Calculated properties

| Formula | Case | Method | Remark | Result |
|---|---|---|---|---|
| the reaction CH3NC(CH3)NCH2* + O* → CH3NC(CH3)NCH* + OH* on Ru(10-11) | - | harmonic transition-state theory on optB88-vdW//rev-vdW-DF2 | the same calculation in rev-vdW-DF2 missed its lab check on barriers | log10 of the forward rate constant in s⁻¹ (200 °C, per site at unit coverages) 0.2; log10 of the forward rate constant in s⁻¹ (300 °C, per site at unit coverages) 2.5; log10 of the forward rate constant in s⁻¹ (400 °C, per site at unit coverages) 4.1; log10 of the backward rate constant in s⁻¹ (300 °C, per site at unit coverages) 3.0 |
| HF-facilitated reaction of water with SiH<sub>3</sub>-F that breaks the Si–F bond in aqueous solution | 3 further explicit waters, etchant at 1 mol/L, an alternative to the lowest path found, associative path | DLPNO-CCSD(T)/CBS//B3LYP-D4 plus ωB97M-V/SMD solvation | this method missed its lab check | Gibbs energy barrier at 25 °C (largest rise from the reactants or any minimum reached first) 78.6 kJ/mol |